Cs3 Se4 Ta1 (I4̄2m) by optB88-vdW => directionally averaged hole effective mass (harmonic mean) 2.093 m₀
potassium metaniobate (P4mm), +5.4% shear strain between [110] and [001] by vdW-DF2 (remark: doubtful) => directionally averaged hole effective mass (harmonic mean) 1.651 m₀